First-principles data

We ran WC on Ta2PdS6 (space group C2/m) and found that its density of states within about 0.2 eV of the Fermi energy is 0.148 states/eV per atom.
When the (11-20) surface of Hf3ZrN4 (space group R-3m) (6.4 Å film) is calculated with PBE, the density of states within about 0.2 eV of the Fermi energy is 0.480 states/eV per atom.
When the rock-salt zirconium(III) nitride(001) surface (space group Fm-3m) (15.9-Å-thick slab) is calculated with r²SCAN+rVV10, the density of states within about 0.2 eV of the Fermi energy is 0.338 states/eV per atom.
We ran optB86b-vdW on the Ge1 Ni1 Ti1 V1(100) surface (space group Pmn2_1) (4.2-Å-thick slab) and found that its density of states within about 0.2 eV of the Fermi energy is 1.197 states/eV per atom.